DFT results

[r2SCAN] WMg3N4 in Pmn2_1: volume = 13 Å³ per atom
[r2SCAN] Dy4Ni3Ge in Pmm2, (001) surface (remark: on the first side of (001), N next to Dy, H to Dy and Ni): barrier to splitting adsorbed NH3 in r2SCAN = 0.63 eV, energy of NH3's fragments side by side in r2SCAN = -1.96 eV, transition-state energy for splitting NH3 in r2SCAN = -0.193 eV
[PBEsol] Hf3Ge in P4_2/n: magnetic moment = 0.0 μB per atom
[r2SCAN+rVV10] In4CdAs4S in R3m, neutral vacant S site (Va_{S}): change of the net moment by a vacancy = 0.00 μB